{"formula": "SnTaGe2", "sg": "P3m1", "xc": "mTASK", "calculated VBM–CBM gap [eV]": 0.00}
{"formula": "MgCdZn2O4", "sg": "Cmmm", "case": "+0.75% shear strain between [010] and [001]", "xc": "vdW-DF2", "calculated VBM–CBM gap [eV]": 0.76}